compound	space group	functional	density [g/cm³]	cohesive energy [eV/atom]
Ba1 Ga4 O7	P3̄1c	DFT (r2SCAN)	5.72	5.09